Calculated properties

tetragonal Fe₃Pt₂Pd₃ [P4̄m2]
functional: LDA
computed band gap: 0.00 eV

monoclinic ZrHfO₄ [P2₁/c], -2.25% uniaxial strain parallel to [001]
functional: PBEsol
computed band gap: 3.70 eV

tetragonal Mg₅Cd₂O₇ [I4/mmm], under biaxial strain of +1.5% in the (001) plane
functional: PET-MAD-S 1.6 (machine-learned potential)
strain energy per atom: 4.166 meV/atom
average in-plane stress (tensile positive): 3.961 GPa

monoclinic Cu₅Zn₂O₇ [C2/m]
functional: WC
computed band gap: 0.00 eV

tetragonal LuLaSn₆ [P4/mmm]
functional: SevenNet-0 (machine-learned potential)
C44: 14.29 GPa

orthorhombic W₂Co₂CuAl₃ [Pmmm], under biaxial strain of +1.5% in the (100) plane
functional: vdW-DF-cx
computed band gap: 0.00 eV

MnBi₂Te₄, 2D form
functional: LDA
ionization potential: 4.85 eV

CdNiO2 [R-3m]
functional: r2SCAN
highest spin magnetic moment among all atomic sites: 1.641 Bohr magnetons

orthorhombic TiVO₄ [Cmmm], -2% uniaxial strain parallel to [010]
functional: PBE
cell length a: 6.504 Å
b-axis lattice constant: 6.446 Å
c lattice constant: 2.928 Å
ρ: 4.405 g/cm³
average nearest-neighbor distance: 1.938 Å
shortest Ti nearest-neighbour distance: 1.954 Å

FeI₂, 2D form, uniaxially strained by -1% along a shortest lattice vector
functional: PBEsol
average nearest-neighbor distance: 2.759 Å
thickness d from the bottommost to the topmost atom: 3.221 Å
shortest Fe nearest-neighbour distance: 2.759 Å
maximum first-shell bond length around iron: 2.770 Å
in-plane lateral strain: 0.216 %

Si5C4Ge [P3m1], at 8 GPa
functional: r2SCAN
density of states within about 0.2 eV of the Fermi energy: 0.100 states/eV per atom

cubic Mg₂Bi [Fm3̄m]
functional: PW91
remark: without LO-TO splitting
ω_max(Γ): 150 cm-1

orthorhombic LiHS [Pmc2₁]
functional: PBEsol+D3(BJ)
computed band gap: 3.34 eV

monoclinic CdNiSeTe [Cm]
functional: PET-OMat-S (machine-learned potential)
Hill shear modulus: 7.98 GPa
Young's modulus (Voigt–Reuss–Hill average): 22.75 GPa
highest Γ-point phonon frequency of the simulation cell: 228.4 cm-1
Poisson's ratio (Hill): 0.426
polycrystalline P-wave velocity: 3.225 km/s
shear sound speed (polycrystalline): 1.159 km/s

monoclinic Mn₅O₈ [C2/m], under biaxial strain of -1% in the (001) plane
functional: PBEsol
remark: doubtful: this method may have relaxed the cell to another structure than the given one
maximum first-shell bond length around manganese: 2.065 Å
perpendicular strain ε_⊥ along the (001) normal: 0.782 %

NiAs-type PtPb, using the PtSn cell parameters
functional: PBE
density of states within about 0.2 eV of the Fermi energy: 0.464 states/eV per atom
average band velocity magnitude at E_F: 8.206 10⁵ m/s

hexagonal Cd₃B₂Pb₃C₂ [P6̄m2]
functional: PET-OMAD-S (machine-learned potential)
B_0: 71 GPa

half-Heusler MgCuSb, under biaxial strain of +1.5% in the (001) plane
functional: PBEsol
ρ: 5.836 g/cm³
average nearest-neighbor distance: 2.686 Å
shortest Mg nearest-neighbour distance: 2.686 Å
maximum first-shell bond length around magnesium: 2.686 Å
perpendicular strain ε_⊥ along the (001) normal: -1.235 %

tetragonal perovskite KNbO₃
functional: PBEsol
computed minimum direct energy gap: 2.411 eV

rhombohedral CaAl₂HfO₆ [R32], 3 GPa
functional: PBEsol
cell volume per atom: 9.7 A^3/atom

trigonal WMoS₂Se₂ [P3m1]
functional: optB88-vdW
cell volume per atom: 20.0 A^3/atom

monoclinic Al₃AgSn [Cm]
functional: PBE
density of states within about 0.2 eV of the Fermi energy: 0.408 states/eV per atom

rhombohedral Ba₃WO₆ [R3̄]
functional: r2SCAN
electron effective mass m*: 1.04 m_e

triclinic Pt₂SSe₃ [P1̄]
functional: r2SCAN+rVV10
remark: doubtful: it includes the strain energy of another functional's geometry
relative energy E_rel (reference: Pm ordering): -0.831 meV/atom